Calculated properties

PBE predicts that MnPtNi2 [Pmmm] has a volume of 13 Å³/atom.
PW91 gives PdSi (palladium monosilicide) [Pm-3m] a longitudinal speed of sound in a polycrystal of 4.633 km/s, a transverse speed of sound in a polycrystal of 1.632 km/s and an elastic Debye temperature of 225.7 K.